SrGa$_{4}$Se$_{7}$ [Pmn2$_{1}$, #31]; phonons at Γ and the response to a field (r²SCAN+rVV10); low-frequency dielectric constant used as input to AMSET 12.7; effective polar optical phonon energy ħω_po 17 meV
monoclinic silver antimony sulfide [C2/c, #15]; HSE06 hybrid DFT; hole Fermi surface complexity factor (HSE06) 3.1; m$_{h}$* in the lightest direction (HSE06) 0.93 m₀; HSE06 hole effective mass along the heaviest direction 1.83 m₀; minimum vertical separation between the two highest valence bands near the VBM (HSE06) 0.13 eV; assured N$_{v}$*K* for holes (HSE06) 2.4; assured valence-band density of states effective mass at the HSE06 level 1.60 m₀